Simulation summary

vacant O site near the boundary between non-crystalline ZrO₂ and non-crystalline Al₂O₃, 5.4 Å into the a-ZrO₂ from interface 1 by hybrid DFT (HSE06) (remark: one site in one model; shallow levels aren't counted; a lower structure may be missing) -> most stable defect charge state with the Fermi energy at the amorphous ZrO₂ valence-band edge 2 e, stable charge q with the Fermi energy at the amorphous ZrO₂ conduction-band edge 0.00 e
monoclinic ordered Sc₀.₁₂₅Al₀.₈₇₅N [Cm], Nb_Al center, ordered-alloy cell, site 2a, N coordination number 4, mean interatomic distance to these N atoms 1.91 Å by DFT (r2SCAN) -> nearest-neighbour Nb–N distance, charge state +1 1.98 Å, magnitude of the Nb displacement from its lattice site for defect charge +1 0.09 Å, nearest-neighbour Nb–N distance, charge state 0 2.07 Å, magnitude of the Nb displacement from its lattice site for defect charge 0 0.30 Å, nearest-neighbour Nb–N distance, charge state -1 2.08 Å, magnitude of the Nb displacement from its lattice site for defect charge -1 0.44 Å
hexagonal Ta₅N₆ [P6₃/mcm], diffusion of interstitial hafnium by DFT (r2SCAN) (remark: not checked against measurements; the ideal crystal is unstable in this method; a lower path may be missing; may be a little too low, as the path may rely on the cell's periodic images) -> barrier to migration parallel to the (001) plane 5.52 eV, Em (3D), upper bound 6.84 eV, solution energy at the highest saddle point, relative to bulk Hf 5.24 eV, interstitial migration energy Em along a path that never takes a substitutional site 14.80 eV
hydroxylated (1̄11) surface of monoclinic HfO₂ with 2.3 terminal and 2.3 bridging OH groups per nm², Cl atom (bonded to Hf of the surface) of reacted PCl3 (split into Cl2P (on Hf and O) and Cl (on Hf)), adsorption density 0.76 nm⁻² by PBEsol ΔSCF on r2SCAN+rVV10 geometries (remark: its lab check passed, but had no case like this; other products may be lower) -> binding energy Eb of the chlorine 2p3/2 level with respect to the vacuum level of the surface without adsorbates (calibrated to one measured line) 202.86 eV
amorphous In-Ga oxide (In:Ga = 1:5), Ga atom (bonded to 4 O; 2.84 Å from the defect) at an O vacancy holding one H (charge -1; as H on metal; the missing O was bonded to 1 In and 2 Ga; nearest metals Ga at 1.3 Å, Ga at 1.8 Å, In at 2.4 Å, Ga at 3.1 Å and Ga at 3.6 Å) by DFT (r2SCAN) (remark: such values missed their lab check; a learned potential made the glass; the structure isn't a minimum in HSE06; it may ionize in a larger cell; metals trap two of the electrons, and in HSE06 such forms are almost never as stable as charge +1) -> ⁷¹Ga C_Q 18.5 MHz, asymmetry parameter η of the electric field gradient tensor 0.89
zinc-blende SiGe [F-43m], Mn on Si's site, an ordered alloy, charge -1, spin 2, about Cs symmetry, nucleus: Si with 4 Ge at 2.37 to 2.41 Å, 3.95 Å from the atom with the most spin, mean of 3 alike by hybrid DFT (HSE06) (remark: may be spin-contaminated) -> local spin population from Voronoi analysis 0.010 electrons, s-projected spin magnetization within the atom's PAW sphere 0.003 electrons, l = 1 component of the spin population in the atom's PAW sphere 0.004 electrons
amorphous InGaZnO4 of low density (5.24 g/cm³), O atom (bonded to 1 In and 2 Ga; 2.44 Å from the defect) at an O vacancy (charge +2; the missing O was bonded to 1 In, 1 Ga and 1 Zn; nearest metals Zn at 1.8 Å, In at 2.3 Å, Ga at 2.5 Å, Ga at 3.5 Å and In at 4.0 Å) by HSE06 on r2SCAN geometries (remark: such values missed their lab check; a learned potential made the glass; includes a lasting rearrangement of the glass) -> ¹⁷O quadrupole coupling C_Q (eQV_zz/h) 6.62 MHz
cubic Al₂Pt [Fm3̄m], diffusion of interstitial bromine, resting state Br_Pt plus kicked-out Pt, rate-limiting saddle of three-dimensional migration, CN = 6 Al + 2 Pt, off-lattice host Al by DFT (r2SCAN) -> net Bader charge of bromine -0.72 e, volume of the Br atom's Bader basin 21.9 Å3
a-In-Ga-O (cation ratio In:Ga = 3:1), In atom (bonded to 6 O; 2.92 Å from the defect) at interstitial H (charge +1; as a hydroxyl; nearest metals In at 2.7 Å, In at 2.7 Å, In at 2.8 Å, In at 2.9 Å and In at 3.0 Å) by DFT (r2SCAN) (remark: such values missed their lab check, which had only other elements; a learned potential made the glass; includes a lasting rearrangement of the glass) -> C_Q(¹¹⁵In) 245 MHz, asymmetry parameter η of the electric field gradient tensor 0.86
nitrogen vacancy (V_N) in the vicinity of the HfO₂/GaN(0001) interface, 0.9 Å inside GaN from its N-polar (0001̄) interface with HfO₂ (interface 2), bonded to 3 Ga and 1 Hf by TASK (remark: one site in one model; a metastable level in HSE06; the defect moves or rebonds away from this site; includes a wider rearrangement of the stack; the same calculation in HSE06 missed its lab check) -> (+3/+2) charge transition level above the VBM of GaN 2.65 eV, (+2/+1) charge transition level above the VBM of GaN 2.92 eV
SiHCl₃* → SiCl₃* + H* on Co/Si-terminated CoSi(100) with 2.6 acac per nm², 1.56 nm² cell, acac: acetylacetonate by harmonic transition-state theory on RPBE//rev-vdW-DF2 (remark: a lower path may have been missed; DFT didn't follow the whole path; may be too fast, as any rise to the separated fragments isn't counted) -> log10 of the probability of reaction per impinging gas molecule at 300 °C, provided the layer does not block it -18.7
amorphous phase of GeSe, reaction Ge-Ge + HF → Ge-F + H-Ge of one molecule with one Ge-Ge bond, scission of a representative 2.53 Å Ge–Ge bond, attacked end attached to 2 Se and 2 Ge, leaving end to 2 Se and 2 Ge at 95°, 108° and 139° relative to the scissile bond by PBE0-D3(BJ) on r2SCAN+rVV10 geometries (remark: barely checked against measurements; a learned potential made the glass; probably about 0.2 eV too low, to judge by coupled cluster on molecules) -> ETS (vs. free gas + empty glass) 1.92 eV, reaction barrier measured from the molecule's most stable state beside the bond 2.11 eV
diffusive transport of chlorine in the bulk of iridium by rev-vdW-DF2 (remark: the same calculation in r2SCAN missed its lab check) -> Em of the substitutional Cl–Ir vacancy pair 3.08 eV
bond-breaking step HCOOH* → COOH* + hydrogen adatom on molybdenum (321) with a preadsorbed (CH₃)₃CN density of 3.0 nm⁻², 1.67 nm² of surface per periodic cell by harmonic transition-state theory on r2SCAN+rVV10//rev-vdW-DF2 (remark: the same calculation in rev-vdW-DF2 missed its lab check on clean surfaces' barriers; the layer has a lower arrangement that the search missed; counts from the reactant's rearranged layer; the search may have missed a lower arrangement of the layer; any barrier to entering the layer is left out) -> log10 of the probability of reaction per impinging gas molecule at 300 °C, provided the layer does not block it 0.0
a-In-Ga-O (cation ratio In:Ga = 1:1), Ga atom (bonded to 4 O at 1.80 to 1.90 Å), quenched, defect-free, sample ID 6 by r2SCAN with semicore states (remark: such values missed their lab check; a learned potential made the glass) -> ⁷¹Ga C_Q -25.8 MHz
Si, Pt_Si-Liᵢ associate, total spin moment of 0 μB in the +1 charge state and 1 μB in the 0 charge state by DD-r2SCAN (remark: the spin is unsure) -> mass-weighted atomic displacement between the relaxed +1 and 0 charge states 1.49 amu^½ Å, maximum atomic displacement between charge states +1 and 0 0.09 Å
t-ZrO₂:Na (P42/nmc) with 6.25% Na on the cation sublattice and 4.69% charge-compensating V_O on the O sublattice, zero stress, one Zr₃₀Na₂O₆₁ special quasirandom structure (SQS) by hybrid DFT (HSE06) (remark: the same calculation in r2SCAN+rVV10 missed its lab check; the tetragonal cell is distorted, and is tetragonal only on average) -> mean static relative permittivity at constant strain 31.8, minimum principal static dielectric constant (clamped, constant strain) 23.0, ε2^S (static, ε1^S ≤ ε2^S ≤ ε3^S, principal values) 30.7, largest principal low-frequency dielectric constant, clamped (fixed strain) 41.6
hydroxylated α-Al2O3(0001), with 15.3 bridging OH per nm², surface O atom (bonded to 2 Al, and to Al of the adsorbate; accepting an H bond from O; 0.1 Å above the adsorbate-free surface's top heavy atom) beside the adsorbed product of the step O-AlEt2* + H2O2 → O-AlEt(OEt)* + H2O (earlier: AlEt3 monomer binds at O-H and loses Et as C2H6), coverage 0.73 per nm² by r2SCAN on r2SCAN+rVV10 geometries (remark: the product may have lower forms) -> net Bader charge of the oxygen atom in the ground state -1.65 e, Bader charge on core-ionised O, counting the hole's positive charge -0.93 e
α-cristobalite SiO2(101) with 4.9 single silanols per nm², band of the bend of OH bonded to Hf (one mode per cell) at the reacting site after the step O-HfCl(OH)2* + H2O → O-Hf(OH)3* + HCl (earlier: HfCl4 binds at O-H and loses Cl as HCl, then H2O replaces the grafted group's Cl with OH, releasing HCl (twice)), 1.6 nm² cell by r2SCAN+rVV10 (remark: not checked against measurements; the product may have lower forms; less sure, as it couples to atoms that were held) -> per-cell infrared absorption intensity for light polarized normal to the surface 15 km/mol
a-Ga-Zn-O (cation ratio Ga:Zn = 1:1), O atom (neighbours Ga at 1.84 Å (which has 5 O), Ga at 1.88 Å (4 O), Zn at 1.96 Å (4 O)), melt-quench model no. 3, without defects, 1 eV smearing, energy calibration from the experimental ZnO peak position by LAK with a full core hole on r2SCAN geometries (remark: not checked against measurements; a learned potential made the glass) -> O K-edge absorption cross section at the 1st of 4 peaks 0.68 Mb, O K-edge absorption cross section at the 2nd of 4 peaks 0.91 Mb, photoabsorption cross-section σ at the 3rd of 4 O K-edge peaks 0.73 Mb, O K-edge NEXAFS peak height (absolute cross section, 4th of 4 peaks) 0.36 Mb
the aqueous oxidation of the Ge-Ge bond of Ge(OGeH3)(GeH3)2-GeH3 (a cluster model of germanium under its native oxide) by HO2⁻, 3 further explicit waters, etchant at 1 mol/L, multistep oxidation by LC-ωPBE-D3(BJ)/SMD//B3LYP-D4 (remark: this method missed its lab check; no saddle was found, so a constrained structure stands in for it) -> G_rel of the 1st TS (forming Ge–O bond, 25 °C, zero at separated reactants) 20.5 kJ mol⁻¹
RhSi [Pnma], W on Si's site by RPBE on r2SCAN geometries (remark: not checked against measurements) -> solution energy of W relative to bulk W and bulk Si 3.40 eV
a-In-Zn-O (cation ratio In:Zn = 1:2), O atom (bonded to 2 In and 2 Zn at 2.00 to 2.18 Å), quenched, defect-free, sample ID 6 by r2SCAN with semicore states (remark: such values missed their lab check; a learned potential made the glass) -> ¹⁷O quadrupole coupling C_Q (eQV_zz/h) -3.25 MHz
amorphous oxide with a metal composition of In:Ga:Zn = 1:4:1, H atom (neighbours Ga at 1.55 Å (which has 3 O); nearest O at 2.55 and 2.60 Å) at an O vacancy holding two H (charge 0; as two H on metals; the missing O was bonded to 2 Ga and 1 Zn; nearest metals Ga at 1.8 Å, Ga at 2.4 Å, Zn at 2.6 Å, Ga at 3.0 Å and Ga at 3.6 Å) by LAK on r2SCAN geometries (remark: such values missed their lab check, which had only other elements; a learned potential made the glass; includes a lasting rearrangement of the glass) -> ²H quadrupole coupling C_Q (eQV_zz/h) 0.082 MHz, asymmetry parameter η of the electric field gradient tensor 0.06